Simulation summary

formula	case	method	remark	isotropic ⁷⁵As hyperfine coupling a [MHz]	axial ⁷⁵As hyperfine coupling b (A∥ = a + 2b) [MHz]
ZB AsGa	Hᵢ–V_Ga pair, charge 0, spin 1, about Cs symmetry, nucleus: As with 4 Ga at 2.45 to 2.48 Å, 4.08 Å from the atom with the most spin, mean of 2 alike	PBEsol on HSE06 geometries	the ground state is unsure; not a gapped ground state in this method; the isotropic part lacks core polarization; in a test radical the isotropic part was over 25% off the all-electron value	9.43	6.85